According to r2SCAN+rVV10, C13H11N3O3S (C2) has an E_f of -0.11 eV per atom.